Task: estimate the HSE06 hybrid DFT result for GaB2P3 (P3m1).
Answer: calculated minimum direct energy gap 2.065 eV and hole eff. mass (directional harmonic avg.) 0.279 m_0